At the PET-OMat-S (machine-learned potential) level, Ba5Sr3Ca2Zn2 (space group I4mm) (I4mm order with 47% unlike pairs) shows an atomic volume of 48.0 Å³/atom.
According to MVS, Sn5Pb3Si2 (space group Imm2) (-4.5% biaxial strain in the (010) plane, other dimensions held) has an average DOS within approximately ±0.2 eV of the Fermi level of 0.069 states/eV per atom.
At the r2SCAN meta-GGA level, monoclinic TaHf₂ScC₄ (space group P2/m) shows an average DOS within approximately ±0.2 eV of the Fermi level of 0.135 states/eV per atom.
According to LAK, MoRu4Al3 (space group P4/mmm) has an average DOS within approximately ±0.2 eV of the Fermi level of 0.336 states/eV per atom.
According to vdW-DF3-opt1, trigonal GaTlSTe (space group P3m1) has an atomic volume of 28.5 Å³/atom.
At the r2SCAN meta-GGA level, triclinic C₈H₆CrS₄ (space group P-1) (remark: doubtful: it includes the strain energy of another functional's geometry) shows a formation enthalpy of 0.24 eV atom⁻¹.
At the PET-MAD-S 1.6 (machine-learned potential) level, Re5Ag3 (space group Cmm2) shows a wavenumber of the lowest-lying optical phonon at the Brillouin zone centre (negative if imaginary) of -87.95 cm-1.
At the PET-OMat-S (machine-learned potential) level, Ba2Ni2Pd2Sb3 (space group I-4m2) shows a modulus of rigidity (Hill average) of 24.65 GPa, a Young's modulus (Voigt–Reuss–Hill average) of 65.59 GPa, a second-order elastic constant C11 of 99.26 GPa, a second-order elastic constant C12 of 35.17 GPa, a second-order elastic constant C13 of 52.74 GPa and a second-order elastic constant C33 of 105.4 GPa.
At the DFT (PBEsol) level, K2PbCl4 (space group C2/m) (remark: without LO-TO splitting) shows a highest optical phonon frequency at Γ of 220 cm-1.
At the HLE17 level, CaPdO3 (space group P63mc) (remark: doubtful) shows a m_e* of 7.27 m_e.
At the DFT (PBEsol) level, rhombohedral BiLiO₃ (space group R3c) shows a ρ_calc of 7.532 g/cm^3, an avg. NN distance r_NN of 2.027 Å, a unit-cell parameter a of 5.323 Å, a cell length c of 14.23 Å and an average of the 6 shortest interatomic distances from the Bi site of 2.126 Å.
At the DFT (PBEsol) level, monoclinic Sn₂Au₂Ag₂SrBaSe₈ (space group P2) ((001) biaxial strain, ε = +1%) shows an energy difference ΔE with respect to the unstrained lattice of 0.542 meV per atom and a mean in-plane stress (negative in compression) of 0.339 GPa.